When Ir6 Ni1 Ru1 (P4/mmm) is calculated with WC, the N(E) within ~0.4 eV of EF is 1.054 states/eV per atom.
We ran r²SCAN on Be1 Cd1 Se2 (Pna2₁) and found that its volume is 22.2 Å^3/atom.
When the (110) surface plane of Br6 Cs2 Tc1 (Fm3̄m) (7.4 Å film) is calculated with optB88-vdW (remark: doubtful: it includes the strain energy of another functional's geometry), the surface energy is 0.25 J/m^2.
We ran r²SCAN on a thin (100)-oriented layer of Ag1 Ba2 (about 12 Å thick, with Cd for the outermost Ag) and found that its vacuum work function is 2.70 eV.